Simulation summary

* zincblende boron nitride, interstitial Cl, in the lowest form on its migration path: r2SCAN (remark: not checked against measurements) charge-state +1 relaxation volume, Fermi level pinned to the valence band edge 20.5 Å³, relaxation volume at charge +1, Fermi level at the bottom of the conduction band 21.0 Å³
* zincblende boron phosphide, Sb substituting for P, neutral: PBEsol d(Sb–B) for the 4 closest B atoms 2.16 Å, stretching force constant between antimony and each of its 4 nearest boron atoms 11.6 eV/Å²
* gas-phase dissociative ionization e⁻ + Si(OEt)4 → Si(OEt)3⁺ + OEt + 2 e⁻: r2SCAN-D4//ωB97X-D3(BJ) (remark: not checked against measurements; a structure keeps a stray imaginary mode) thermodynamic threshold (T = 0 K) 10.86 eV
* amorphous Al2O3 on amorphous In3GaZn2O8, Al atom (bonded to 5 O at 1.77 to 1.96 Å; 5.3 Å into the amorphous Al2O3 from the interface) in a stack: r2SCAN ΔSCF on HSE06 geometries (remark: atoms' shifts narrowly missed their lab check; one small model of the interface; the frozen core made Al's shifts 12% off in test molecules) Al 2p XPS peak shift towards higher binding energy from the average position inside the amorphous Al$_2$O$_3$ -0.33 eV
* Pt (platinum) in Fm$\bar{3}$m, freestanding 0.9 nm (111) film, 4 atomic layers: PBEsol (remark: not checked against measurements) energy ΔE above the bulk crystalline phase (T = 0 K) 0.377 eV atom⁻¹, excess energy normalized by the nominal surface area at 0 K 1.82 J/m2
* RuO$_2$/o-Hf$_{0.5}$Zr$_{0.5}$O$_2$/RuO$_2$ stack in short circuit ((001)-oriented Pca2_1 film, O-terminated (100) electrodes), 8 cation planes thick, ordered alloy, rutile RuO2 strained to fit the film, abrupt single-domain model, polarization counted from cubic fluorite, polarized from bottom to top, with one O vacancy in the outermost layer at the bottom interface, one per 79 Å², neutral cell, planes counted from the interface that the polarization points away from: r2SCAN+rVV10 (remark: not checked against measurements; the film became distorted at an interface) layer-projected DOS at the Fermi energy, cation layer 7 0.0025 per eV per cation, layer-projected DOS at the Fermi energy, cation layer 8 0.050 per eV per cation
* the gas-phase dissociative ionization e⁻ + SiCl(NH3) → SiCl + NH3⁺ + 2 e⁻: r2SCAN-D4//ωB97X-D3(BJ) (remark: not checked against measurements) thermodynamic threshold (T = 0 K) 10.89 eV
* amorphous WO$_3$ with 4.1 OH/nm² (model of the native oxide on W), (dimethylamino)trimethylsilane adsorbed, 1.46 nm² cell, gas at 10 Pa: transition-state theory on r2SCAN+rVV10 (remark: not checked against measurements; one patch of a glass that a learned potential made) log₁₀ of the equilibrium fractional surface coverage of the undissociated molecule at 250 °C, reactions excluded -8.1
* reconstruction of the F-bearing fluorinated (10$\bar{1}$0) face of hexagonal wurtzite ZnO, after HF adsorption (4.5 molecules nm⁻²), 1.34 nm² cell: r2SCAN+rVV10 (remark: a rebuilt layer, which a real surface needn't reach) ⟨q$_{Bader}$⟩, added H, CN_O = 1 0.62 e, mean H-O bond length for added hydrogen bonded to 1 O 0.968 Å
* Sb-doped 3C-SiC (F-43m, 4.5×10²⁰ cm⁻³, 0.926% of C sites substituted), periodic array of neutral dopants, at the undoped r2SCAN lattice, no spin-orbit coupling: TASK on r2SCAN geometries (remark: not checked against measurements) rms electron–impurity matrix element times supercell volume at momentum transfer 1.44 Å⁻¹, 0.00 eV from the band edge 160 eV Å³
* a-SiO$_2$ surface, OH coverage 4.1 nm⁻², reaction O-H* + Si(OMe)4 → O-Si(OMe)3* + MeOH (first ligand exchange), 1.45 nm² cell: r2SCAN+rVV10 (remark: one patch of a glass that a learned potential made) zero-point energy correction to the activation energy from the adsorbed state -0.16 eV, zero-point vibrational energy (ZPVE) correction to the TS energy, relative to the separated reactants -0.15 eV, ZPE shift of the initial-state adsorption energy (before reaction) 0.01 eV, change in the reaction energy on including ZPE, for separated reactants going to separated products -0.05 eV
* fourth transition state in the aqueous cleavage of the Si-O bond of Si(OH)3-OTi(OH)3 (a cluster model of a silicate of Ti) by HF with H3O⁺, 3 further explicit waters, etchant at 1 mol/L, its parts already together, associative path; at this point: Si-O breaks and H transfer: B3LYP-D4/C-PCM distance between the central Si and the leaving O 1.913 Å, magnitude of the imaginary frequency ν‡ 487 cm⁻¹
* cleavage of the Si–O bond of Si(OH)F$_2$-OH by HF in the presence of H$_3$O⁺ in water, 3 further explicit waters, etchant at 1 mol/L, its parts already together, associative path: PBE0-D3(BJ)/SMD//B3LYP-D4 (remark: this method missed its lab check) Gibbs energy change ΔG for forming the prereaction complex from the separated reactants at 25 °C 26.0 kJ mol⁻¹, Gibbs free energy change at 25 °C from the separated reactants to transition state 1 (Si-F bond-forming step) 49.9 kJ mol⁻¹, G(first intermediate, adduct) − G(separated reactants) at 25 °C 20.6 kJ mol⁻¹, free energy of the hydrogen-transfer transition state TS2 with respect to the isolated reactants at 25 °C 22.3 kJ mol⁻¹, G(INT2, adduct) − G(separated reactants) at 25 °C 11.9 kJ mol⁻¹, Gibbs free energy of TS3 (Si-O bond cleavage) relative to the separated reactants at 25 °C 31.4 kJ mol⁻¹
* a-InGaZnO$_4$ with OH coverage of 6.9 nm⁻², surface Ga atom (bonded to 3 O, and to Cl of the adsorbate; 1.1 Å below the adsorbate-free surface's top heavy atom) beside reacted MoO2Cl2 (split into ClMoO2 (on O) and Cl (on Ga)), coverage 0.86 per nm²: PBEsol ΔSCF on r2SCAN+rVV10 geometries (remark: its lab check passed, but had no case like this; one small patch, and a learned potential made the glass; the surface is metastable, as it has a lower form; other products may be lower) E$_B$(Ga 2p3/2) − E$_B$(substrate Ga 2p3/2) 0.78 eV
* sublimation In2(OtBu)6(s) → In2(OtBu)6(g), molecular crystal, space group P-1, 1 formula unit per primitive cell, an ordered model of a disordered crystal: rev-vdW-DF2 (remark: this method missed its lab check on differences between like compounds) ZPE correction to the sublimation energy -3.0 kJ mol⁻¹
* gas-phase reaction CHCCHCCF2 → CHCCHCCF + F: r2SCAN+rVV10//PBE0-D3(BJ) (remark: not checked against measurements) enthalpy of reaction at 298 K 449.0 kJ mol⁻¹
* germanium Ge-Ge bond oxidation (aqueous, oxidizer H$_2$O$_2$, cluster model GeF$_3$-GeH$_3$), 3 further explicit waters, etchant at 1 mol/L, multistep oxidation: r2SCAN-D4/SMD//B3LYP-D4 (remark: this method missed its lab check) Gibbs energy change ΔG for forming the prereaction complex from the separated reactants at 25 °C 18.7 kJ mol⁻¹, Gibbs free energy of TS1 (Ge–O formation, Ge–Ge cleavage and H transfer) relative to the separated reactants at 25 °C 38.8 kJ mol⁻¹, Gibbs energy of the first intermediate relative to the separated reactants (with the bond broken and nothing in its place, 25 °C) 17.1 kJ/mol, Gibbs free energy of the second intermediate (bond cleaved, nothing in its place) relative to the separated reactants at 25 °C 23.7 kJ mol⁻¹, Gibbs energy of the third intermediate relative to the separated reactants (with the bond broken and nothing in its place, 25 °C) 14.7 kJ/mol, Gibbs energy of the fourth transition state relative to the separated reactants (Ge-O forms, O-O breaks and H transfer, 25 °C) 47.3 kJ/mol
* unfunctionalized TiN(100), ordered monolayer of the phosphonic acid C4H11O3P (R-PO(OH)2 → RPO3H* + ½ H2, R = butyl), 4.48 molecules per nm², 2 per cell: optB88-vdW on rev-vdW-DF2 geometries (remark: this kind of calculation missed its lab check; such changes were mostly too negative; noisy by about 0.05 eV) WF shift vs. uncoated substrate 0.42 eV
* Cu$_2$O(100) with 5.6 bridging OH/nm² (model of native copper oxide), reaction Hf(NMe2)4 → Hf(NMe2)3* + NMe2* (Hf(NMe2)4 = tetrakis(dimethylamido)hafnium) at a full inhibitor layer of acetic acid (bound by AcOH + OH* → C2H3O2* + H2O; 5.6 per nm²), 1.43 nm² cell, gas at 10 Pa: transition-state theory on HSE06-D3(BJ)//r2SCAN+rVV10 (remark: not checked against measurements; a surface atom is drawn up, over an unknown barrier; from a constrained structure, not a true saddle; its electronic state is in doubt; with estimated vibrations) log10 k$_{fwd}$ (k$_{fwd}$ in s⁻¹, adsorbed reactant) at 250 °C -15.2
* O vacancy with 2 added H atoms near the amorphous Al$_2$O$_3$/amorphous InGaZnO$_4$ interface, 1.5 Å into the amorphous InGaZnO4 from interface 1: TASK (remark: one site in one model; one charge is only metastable; the glass itself may hold the carrier; the passivant doesn't stay bonded at the defect; includes a wider rearrangement of the stack; the same calculation in HSE06 missed its lab check) +4/+3 CTL referenced to the VBM of amorphous InGaZnO$_4$ 3.14 eV
* H_i in a-In-Ga-Zn-O (In:Ga:Zn = 4:1:1): HISS (remark: a learned potential made the glass; not checked against measurements; leaves out levels buried in the valence band; some of its traps are shallow in r2SCAN, and may ionise in a larger cell) standard deviation over sites of the filled Kohn-Sham defect level (charge -1, as a hydroxyl beside two trapped electrons) 0.51 eV
* amorphous phase of HfAl$_2$O$_5$, reaction Al-O + NH3 → Al-NH2 + H-O of one molecule with one Al-O bond, lowest found in a search over such bonds: rev-vdW-DF2 on r2SCAN+rVV10 geometries (remark: barely checked against measurements; a learned potential made the glass; probably about 0.2 eV too low, to judge by coupled cluster on molecules; the search is unsure in glasses with a metal; includes a lasting rearrangement of the glass) E(TS) − E(free molecule) − E(empty glass) 0.89 eV
* a-In–Ga–Zn–O with cation ratio In:Ga:Zn = 2:1:1, Ga atom (neighbours O at 1.79, 1.80 and 1.82 Å; nearest metal In at 2.96 Å; 1.85 Å from the defect) at an O vacancy (charge +1; the missing O was bonded to 2 In and 1 Ga; nearest metals Ga at 1.8 Å, In at 2.1 Å, In at 2.4 Å, In at 2.8 Å and Ga at 3.4 Å): LAK on r2SCAN geometries (remark: a learned potential made the glass; this form is never the stable one in HSE06) integrated s spin density within the atom's PAW sphere 0.015 electrons, p-projected spin density integrated over the atomic PAW sphere 0.045 electrons, local d spin magnetization in the PAW sphere 0.017 electrons
* cubic gallium(III) arsenide, Ga vacancy, charge 0, spin 3/2, about C3v symmetry, nucleus: Ga with 4 As at 2.45 to 2.47 Å, 2.46 Å from the atom with the most spin, mean of 3 alike: PBEsol on HSE06 geometries (remark: not a gapped ground state in this method; the isotropic part lacks core polarization) A$_{iso}$(⁶⁹Ga) -5.75 MHz, ⁶⁹Ga anisotropic hyperfine parameter b (A∥ = a + 2b) 1.96 MHz
* removal of CO from gaseous RuI$_2$(CO)$_4$ to leave RuI$_2$(CO)$_3$: B2GP-PLYP-D3(BJ)//ωB97X-D3(BJ) (remark: not checked against measurements) 0 K bond dissociation energy 1.39 eV
* gaseous CuCp(NCMe)⁻, doublet, rearranged, anion of: (acetonitrile)(cyclopentadienyl)copper: ωB97X-D3(BJ) zero-point energy correction 3.446 eV
* Mo(110)-(2×1) with 0.5 ML of O in threefold hollow sites, surface Mo atom (bonded to 2 O and 10 Mo, and to C of the adsorbate; 1.1 Å below the adsorbate-free surface's top heavy atom) beside intact adsorbed HfCp2Me2, coverage 0.89 per nm²: RPBE ΔSCF on r2SCAN+rVV10 geometries (remark: its lab check passed, but had no case like this; at best metastable, as a reacted form is lower) Mo 3d5/2 binding energy (referenced to the Fermi level, calibrated to one measured line) 228.30 eV, E$_B$(Mo 3d5/2) − E$_B$(substrate Mo 3d5/2) 0.40 eV
* Ru(0001) surface with a 1/4 ML p(2×2) oxygen adlayer in hcp hollow sites, C atom (in C5H5; bonded to H and 2 C, and to Ru of the surface; C-C 1.43 to 1.47 Å, C-surface Ru 2.24 Å; one of 3 alike) of the adsorbed product of the step RuCp2 → Ru(C5H5)* + C5H5*, coverage 0.99 per nm²: PBEsol ΔSCF on r2SCAN+rVV10 geometries (remark: its lab check passed, but had no case like this; the product may have lower forms) C 1s binding energy (referenced to the Fermi level, calibrated to one measured line) 284.09 eV
* diamond-cubic germanium, substitutional O atom, charge -2, O relaxed off the site, like an interstitial beside a vacancy, no free-carrier scattering: PBEsol (partly with r2SCAN force constants) + T-matrix and Boltzmann transport (remark: the same calculation in r2SCAN missed its lab check on dopants that give free carriers; rough, as its electronic state depends on the k-points; the host's gap nearly or wholly closes in this functional; rough, as it relaxed to another structure than r2SCAN's; that move may be an artifact of one k-point; rough, as its distortion may be an artifact of one k-point) k$_L$ (300 K, defect conc. 1e17 cm⁻³) 49.6 W m-1 K-1, κ$_{lat}$(300 K) at a defect concentration of 1×10¹⁸ cm⁻³ 47.4 W m-1 K-1, lattice thermal conductivity at 300 K for a defect concentration of 1 × 10¹⁹ cm⁻³ 36.6 W m-1 K-1, lattice thermal conductivity at 300 K for a defect concentration of 1 × 10²⁰ cm⁻³ 17.4 W m-1 K-1
* W (tungsten) in Im$\bar{3}$m, freestanding 3.01 nm (100) film, 19 atomic layers, 300 K, current along [011]: PBEsol on rescaled r2SCAN geometries (remark: not checked against measurements) ballistic-limit G/W (chemical potential shift Δμ = -0.2 eV) 25.6 G₀/nm, ballistic-limit G/W (chemical potential shift Δμ = -0.1 eV) 26.7 G₀/nm, ballistic-limit G/W (chemical potential shift Δμ = +0.1 eV) 28.1 G₀/nm, ballistic-limit G/W (chemical potential shift Δμ = +0.2 eV) 28.3 G₀/nm
* W$_2$N (ditungsten nitride) in I4$_1$/amd, random substitution of nitrogen by oxygen, 12.0 per 100 lattice sites, or 36% of the N sites: PBEsol typical O–O NN distance 2.83 Å, typical d$_{NN}$(O→N) 2.67 Å, typical d$_{NN}$(O→W) 2.10 Å, typical N–N NN distance 2.82 Å, typical d$_{NN}$(N→W) 2.07 Å, typical W–W NN distance 2.68 Å
* gas-phase dissociative electron attachment e⁻ + ZnCl2(NCMe) → ZnCl2⁻ + MeCN, NCMe: acetonitrile: r2SCAN-D4//ωB97X-D3(BJ) (remark: not checked against measurements) thermodynamic threshold (T = 0 K) -0.55 eV